Computed values

Formula; System; Theory; Result
post-reactive complex in the gas-phase reaction of AlHF2 with H2 to give AlH2F and HF; 2S+1 = 1; ωB97X-D3(BJ); "separation of the hydrogen and fluorine atoms between which the reaction forms a bond 0.96 angstrom; Mayer bond order (MBO) of the H–F bond created during the reaction 0.86"
post-reactive complex in the gas-phase reaction of PtF6 with PH3 to give Pt(PH2)F5 and HF; on the triplet surface; ωB97X-D3(BJ); "separation of the hydrogen and fluorine atoms between which the reaction forms a bond 0.96 angstrom; Mayer bond order (MBO) of the H–F bond created during the reaction 0.87"
post-reactive complex in the gas-phase reaction of PtF6 with N2H4 to give Pt(NH2NH)F5 and HF; on the triplet surface; ωB97X-D3(BJ); "separation of the hydrogen and fluorine atoms between which the reaction forms a bond 0.95 angstrom; Mayer bond order (MBO) of the H–F bond created during the reaction 0.89"
transition state for gas-phase addition of HF to RuO4 to form RuO3(OH)F; singlet PES; ωB97X-D3(BJ); "interatomic distance R(H-F) of the cleaving bond 1.32 angstrom; Mayer bond order for the H-F bond being cleaved 0.30; forming Ru–F bond length 2.18 angstrom; Mayer bond order of the developing ruthenium–fluorine bond 0.51; forming H–O bond length 1.10 angstrom; Mayer bond order of the developing hydrogen–oxygen bond 0.64"